Calculated properties

With r2SCAN+rVV10, we obtain for a lead adatom on tantalum (110) an adatom–Ta bond length (shortest) at the lowest-barrier diffusion transition state of 2.93 Å, a h$_{TS}$ of the easiest hop (zero at the clean surface's outermost atom) of 2.55 Å, a Bader charge at the transition state of the lowest-barrier hop of -0.03 e and an unsigned Hirshfeld spin moment of the adatom in the transition state for the easiest hop of 0.00 Bohr magnetons.